- tetragonal (P42/nmc) ZrO2 with Pr on 12.5% of the cation sites and compensating vacancies on 3.12% of the O sites, stress-free, one quasi-random Zr28Pr4O62 cell: PBEsol (remark: the same calculation in r2SCAN+rVV10 missed its lab check; the polar phase is strongly distorted) energy relative to the polar Pca21 phase -28.7 meV per formula unit
- reaction 1/2 [Cu(iPr-amd)]2(g) + [Al(CH3)2Cl]2(g) → Cu(s) + Al(iPr-amd)Cl2(g) + Al(CH3)3(g) + CH3(g), iPr-amd: N,N'-diisopropylacetamidinate: optB88-vdW//rev-vdW-DF2 (remark: this method missed its lab check, putting depositions too far uphill) electronic reaction energy 1.12 eV, reaction free energy with each gas at 1 bar (200 °C) -0.22 eV, reaction free energy with each gas at 1 bar (300 °C) -0.48 eV, reaction free energy with each gas at 1 bar (400 °C) -0.72 eV
- H2 adsorbed on bare GaN(10-10), coverage 1.01 per nm², intact: r2SCAN+rVV10 (remark: not checked against measurements; at best metastable, as a reacted form is lower in r2SCAN+rVV10) adsorption energy (negative if bound) -0.18 eV
- polar orthorhombic ZrO2 (space group Pca2_1) with 3.12% of the cations replaced by Y and 1.56% of the anions replaced by H, 0 GPa, one Zr31YO63H quasirandom supercell, lowest of the unconstrained ferroelectric switching paths found, 32 formula units: HSE06 on r2SCAN+rVV10 geometries (remark: not checked against measurements; its saddle is one of uniform reversal) switching barrier 37.6 meV per formula unit
- AlSc in Pm-3m, #221, vacancy-mediated Mo diffusion, Al sublattice, paired with V_Al, rich limits at the elemental references or the onset of spontaneous vacancy formation, other compounds not considered: optB86b-vdW on r2SCAN geometries (remark: the same calculation in r2SCAN missed its lab check; the whole cell distorts, so it may depend on the cell's size; an upper bound; diffusion in real samples may be far faster) activation energy of diffusion with equilibrium vacancies (Sc-rich) 3.40 eV, activation energy of diffusion with equilibrium vacancies (Al-rich) 4.35 eV
- the reaction Rh(acac)(cod)* → Rh(cyclo[CH2CH2CHCHCH2CHCHCH])(acac)* + H* on Rh(211) precovered with 1.1 acac per nm², 1.78 nm² cell, acac: acetylacetonate, cod: 1,5-cyclooctadiene: r2SCAN+rVV10//rev-vdW-DF2 (remark: the same calculation in rev-vdW-DF2 missed its lab check on clean surfaces' barriers; the slab's lower magnetic state isn't used) activation barrier from the adsorbed reactant 0.46 eV, energy of the transition state relative to the gas-phase reactant -3.74 eV
- free-standing 2H-MoTe2 monolayer with Ag at the Mo site: r2SCAN+rVV10 (remark: not checked against measurements) formation energy when neutral (from fcc Ag and bcc Mo) 3.70 eV
- (0001) surface of β-Si3N4 bearing 6.0 NH2 and 6.0 NH per square nanometer, band of the scissor of CH2 bonded to two C (2 modes per cell) at the reacting site after the step Ru(chd)(CO)3 → Ru(chd)(CO)2* + CO (chd = 1,3-cyclohexadiene), slab model with a cell area of 1.5 nm²: r2SCAN+rVV10 (remark: such values missed their lab check in r2SCAN+rVV10; the product may have lower forms) harmonic wavenumber of the band's lowest mode 1489 cm-1, harmonic wavenumber of the band's highest mode 1503 cm-1